Calculated properties

Within DFT-r2SCAN, FeSi-type RuSi (space group P213) (-1% uniaxial strain along [110]) is found to have a frequency of the lowest Γ-point optical mode (negative values denote imaginary frequencies) of 166.4 cm^-1.